Computed values

PBEsol predicts that Ta replacing W in monoclinic ordered W₀.₅Mo₀.₅O₃ (space group Pc) (site fraction 1/4) (remark: doubtful: the moment doesn't fit the electron count, so bands are partly filled on this k-mesh) has a calculated widest DOS gap near the Fermi level EF of 1.419 eV and a calculated electronic gap between occupied and empty levels of 0.000 eV.